Within r2SCAN ΔSCF on r2SCAN+rVV10 geometries, a Si atom (bonded to 3 C and Cl) of intact adsorbed SiMe3Cl on clean α-Al2O3(0001) (areal coverage of 0.73 per square nanometer) (remark: not checked against measurements; at best metastable, as a reacted form is lower) is found to have a shift of the silicon 2p3/2 binding energy from that of silicon bonded to 3 C and one Cl in trimethylsilyl chloride vapour of 0.12 eV, an initial-state part of the Si 2p3/2 shift (relative to Si bonded to 3 C and Cl in gaseous SiMe3Cl) of 0.93 eV and a final-state (screening) part of the Si 2p3/2 shift (relative to Si bonded to 3 C and Cl in gaseous SiMe3Cl) of -0.81 eV.
Within HSE06 ΔSCF on r2SCAN+rVV10 geometries, a Si atom (bonded to 4 O, and to O of the surface) of intact adsorbed Si(OEt)4 on clean amorphous InGaZnO4 surface (areal coverage of 0.86 per square nanometer) (remark: not checked against measurements; one small patch, and a learned potential made the glass; at best metastable, as a reacted form is lower) is found to have a core-level Si 2p3/2 binding-energy shift (relative to Si bonded to 4 O in gaseous Si(OEt)4) of 0.76 eV.
Within r2SCAN ΔSCF on r2SCAN+rVV10 geometries, a Si atom (in C4H12NSi; bonded to N and 2 C, and to O of the surface) of the adsorbed product of the step O-H* + SiMe2(NMe2)2 → O-SiMe2(NMe2)* + HNMe2 on amorphous SiO2 with 4.1 OH groups/nm² (areal coverage of 0.69 per square nanometer) (remark: not checked against measurements; one small patch, and a learned potential made the glass; the surface is metastable, as it has a lower form; the product may have lower forms) is found to have a Si 2p3/2 binding energy shift with respect to Si bound to 2 N and 2 C in gas-phase bis(dimethylamino)dimethylsilane of 1.21 eV, an initial-state part of the Si 2p3/2 shift (relative to Si bonded to 2 N and 2 C in gaseous SiMe2(NMe2)2) of 1.62 eV and a final-state (screening) part of the Si 2p3/2 shift (relative to Si bonded to 2 N and 2 C in gaseous SiMe2(NMe2)2) of -0.41 eV.
A Si atom (bonded to H and 3 Cl) of intact adsorbed SiHCl3 on bare (110)-oriented molybdenum surface (areal coverage of 0.89 per square nanometer) was studied in r2SCAN ΔSCF on r2SCAN+rVV10 geometries (remark: not checked against measurements; at best metastable, as a reacted form is lower), where its ΔEB(Si 2p3/2) with Φ of the adsorbate-free surface added, referenced to the Si site bonded to H and 3 Cl in gaseous SiHCl3 equals -1.83 eV, its initial-state part of the Si 2p3/2 shift (relative to Si bonded to H and 3 Cl in gaseous SiHCl3, after adding the adsorbate-free surface's work function) equals 1.39 eV and its final-state (screening) part of the Si 2p3/2 shift (relative to Si bonded to H and 3 Cl in gaseous SiHCl3, after adding the adsorbate-free surface's work function) equals -3.22 eV.
A Si atom (bonded to 2 F, and to 2 Ir of the surface) of intact adsorbed SiF2 on bare (111)-oriented iridium surface (areal coverage of 0.98 per square nanometer) was studied in PBEsol ΔSCF on r2SCAN+rVV10 geometries (remark: not checked against measurements), where its Si 2p3/2 binding energy shift relative to Si bonded to 2 F in gas-phase SiF2, with the work function of the adsorbate-free surface added equals -3.94 eV.
Within r2SCAN ΔSCF on r2SCAN+rVV10 geometries, a Si atom (bonded to N and 3 C) of intact adsorbed trimethyl(pyrrolidino)silane on (2×2)-O/Ru(0001) (0.25 ML, hcp hollow) (areal coverage of 0.99 per square nanometer) (remark: not checked against measurements; the hole is probably overscreened in this small cell) is found to have a core-level Si 2p3/2 binding-energy shift (relative to Si bonded to N and 3 C in gaseous SiMe3(NC4H8), after adding the adsorbate-free surface's work function) of 0.03 eV and a final-state (screening) part of the Si 2p3/2 shift (relative to Si bonded to N and 3 C in gaseous SiMe3(NC4H8), after adding the adsorbate-free surface's work function) of -1.56 eV.
Within r2SCAN ΔSCF on r2SCAN+rVV10 geometries, a Si atom (bonded to 4 F) of intact adsorbed SiF4 on bare AlN (10-10) substrate (areal coverage of 1.08 per square nanometer) (remark: not checked against measurements; at best metastable, as a reacted form is lower; less sure, as electrons probably drifted into a level that the hole pulls down) is found to have a ΔEB(Si 2p3/2) relative to Si bound to 4 F in SiF4(g) of -0.20 eV and a final-state term of ΔBE(Si 2p3/2) vs. gas-phase SiF4 (reference Si bonded to 4 F) of -1.89 eV.
Within PBEsol ΔSCF on r2SCAN+rVV10 geometries, a Si atom (bonded to 2 H and 2 N, and to O of the surface) of intact adsorbed SiH2(NHtBu)2 on hydroxylated monoclinic HfO2(-111) surface (2.3 terminal OH/nm², 2.3 bridging OH/nm²) (areal coverage of 0.76 per square nanometer) (remark: not checked against measurements) is found to have a core-level Si 2p3/2 binding-energy shift (relative to Si bonded to 2 H and 2 N in gaseous SiH2(NHtBu)2) of -0.47 eV.
A Si atom (in C3H10NSi; bonded to N and 3 C) of reacted SiMe3(NHSiMe3) (split into C3H9Si (on O) and C3H10NSi (on Zr)) on clean m-ZrO2(-111) (areal coverage of 0.75 per square nanometer) was studied in r2SCAN ΔSCF on r2SCAN+rVV10 geometries (remark: not checked against measurements; other products may be lower), where its core-level Si 2p3/2 binding-energy shift (relative to Si bonded to N and 3 C in gaseous SiMe3(NHSiMe3)) equals -0.65 eV, its initial-state part of the Si 2p3/2 shift (relative to Si bonded to N and 3 C in gaseous SiMe3(NHSiMe3)) equals 0.53 eV and its final-state (screening) part of the Si 2p3/2 shift (relative to Si bonded to N and 3 C in gaseous SiMe3(NHSiMe3)) equals -1.18 eV.
A Si atom (bonded to H and 3 Cl) of intact adsorbed SiHCl3 on bare W(110) (coverage 0.88 per nm²) was studied in r2SCAN ΔSCF on r2SCAN+rVV10 geometries (remark: not checked against measurements; at best metastable, as a reacted form is lower), where its ΔEB(Si 2p3/2) with Φ of the adsorbate-free surface added, referenced to the Si site bonded to H and 3 Cl in gaseous SiHCl3 equals -1.58 eV, its initial-state part of the Si 2p3/2 shift (relative to Si bonded to H and 3 Cl in gaseous SiHCl3, after adding the adsorbate-free surface's work function) equals 1.44 eV and its final-state (screening) part of the Si 2p3/2 shift (relative to Si bonded to H and 3 Cl in gaseous SiHCl3, after adding the adsorbate-free surface's work function) equals -3.02 eV.
A Si atom (bonded to 3 Cl and Si, and to N of the surface) of intact adsorbed Si2Cl6 on Si3N4 (amorphous, 4.3 NH2 + 4.3 NH per nm²) (areal coverage of 0.86 per square nanometer) was studied in PBEsol ΔSCF on r2SCAN+rVV10 geometries (remark: not checked against measurements; one small patch, and a learned potential made the glass; the surface is metastable, as it has a lower form), where its Si 2p3/2 XPS chemical shift referenced to the Si atom bonded to Si and 3 Cl in the free Si2Cl6 molecule equals -2.59 eV.
Within r2SCAN ΔSCF on r2SCAN+rVV10 geometries, a Si atom (bonded to 3 H, and to 2 Cu of the surface; one of 2 alike) of intact adsorbed Si3H8 on bare (111)-oriented copper surface (areal coverage of 1.14 per square nanometer) (remark: not checked against measurements; partly dissociated, with a bond stretched by over 18%) is found to have a work-function-corrected Si 2p3/2 BE shift (adsorbate-free surface Φ added) relative to Si bonded to 3 H and Si in gas-phase Si3H8 of -1.79 eV, an initial-state component of the Si 2p3/2 binding-energy shift with respect to Si bonded to 3 H and another Si in the free Si3H8 molecule (vacuum-referenced by adding the adsorbate-free surface's work function) of 1.10 eV and a final-state part of ΔBE(Si 2p3/2) vs. Si bonded to 3 H and Si in Si3H8(g) (work function Φ of the adsorbate-free surface added) of -2.89 eV.
A Si atom (bonded to 4 F, and to N of the surface) of intact adsorbed SiF4 on bare TiN (100) substrate (areal coverage of 0.86 per square nanometer) was studied in PBEsol ΔSCF on r2SCAN+rVV10 geometries (remark: not checked against measurements), where its Si 2p3/2 binding energy shift relative to Si bonded to 4 F in gas-phase SiF4, with the work function of the adsorbate-free surface added equals -4.95 eV.
A Si atom (in SiH; bonded to H, and to 2 Ru of the surface) of reacted SiH3 (split into SiH (on Ru) and 2 × H (on Ru)) on bare RuAl (110) substrate (areal coverage of 1.00 per square nanometer) was studied in RPBE ΔSCF on r2SCAN+rVV10 geometries (remark: not checked against measurements; other products may be lower), where its Si 2p3/2 binding energy shift relative to Si bonded to 4 H in gas-phase SiH4, with the work function of the adsorbate-free surface added equals -3.26 eV.
A Si atom (bonded to 2 H and 2 N) of intact adsorbed SiH2(NHtBu)2 on CoSi2(111) without adsorbates, its outer trilayer consisting of one Co plane between two Si planes (areal coverage of 0.91 per square nanometer) was studied in PBEsol ΔSCF on r2SCAN+rVV10 geometries (remark: not checked against measurements; at best metastable, as a reacted form is lower), where its core-level Si 2p3/2 binding-energy shift (relative to Si bonded to 2 H and 2 N in gaseous SiH2(NHtBu)2, after adding the adsorbate-free surface's work function) equals 0.00 eV.
Within HSE06 ΔSCF on r2SCAN+rVV10 geometries, a Si atom (in ClH2Si; bonded to 2 H and Cl, and to Si of the surface) of reacted SiH2Cl2 (split into ClH2Si (on Si) and Cl (on Si)) on clean Si(100)-p(2×2) with buckled dimers (areal coverage of 0.85 per square nanometer) (remark: not checked against measurements; other products may be lower) is found to have a Si 2p3/2 core-level shift relative to Si bonded to 2 H and 2 Cl in gas-phase SiH2Cl2 of -2.83 eV.
Within HSE06 ΔSCF on r2SCAN+rVV10 geometries, a Si atom (in C3H9Si; bonded to 3 C, and to As of the surface) of the adsorbed product of the step SiMe3(NMe2) → SiMe3* + NMe2* on bare GaAs (110) substrate (areal coverage of 0.74 per square nanometer) (remark: not checked against measurements; the product may have lower forms) is found to have a Si 2p3/2 CLS (reference: Si bonded to N and 3 C in SiMe3(NMe2) vapor) of -0.70 eV.
A Si atom (bonded to N and 3 C; one of 2 alike) of intact adsorbed SiMe3(NHSiMe3) on bare (111)-oriented rhodium surface (areal coverage of 1.01 per square nanometer) was studied in r2SCAN ΔSCF on r2SCAN+rVV10 geometries (remark: not checked against measurements; at best metastable, as a reacted form is lower), where its core-level Si 2p3/2 binding-energy shift (relative to Si bonded to N and 3 C in gaseous SiMe3(NHSiMe3), after adding the adsorbate-free surface's work function) equals -0.48 eV, its initial-state part of the Si 2p3/2 shift (relative to Si bonded to N and 3 C in gaseous SiMe3(NHSiMe3), after adding the adsorbate-free surface's work function) equals 1.00 eV and its final-state (screening) part of the Si 2p3/2 shift (relative to Si bonded to N and 3 C in gaseous SiMe3(NHSiMe3), after adding the adsorbate-free surface's work function) equals -1.48 eV.